crystal	space group	system	method	result
SnCoFeCuGe	Pmma, orthorhombic	parallel (FM) spin order	HSE06	net magnetic moment μ 0.34 μB/atom
Zn2Cd2STe3	R3m, rhombohedral	-	r2SCAN	atomic volume 29.4 Å³ per atom
Ga3In2As5	Imm2, orthorhombic	+1% (001) biaxial strain	MACE-MPA-0 (machine-learned potential)	strain energy 0.948 meV atom⁻¹; direction-averaged in-plane stress σ_ip (positive for tension) 0.575 GPa
Sn4Cu2NbZr	Cm, monoclinic	under 8 GPa	r2SCAN	d_max from Zr to its first coordination shell 3.101 Å; relative change in volume ΔV/V_0 -6.116 %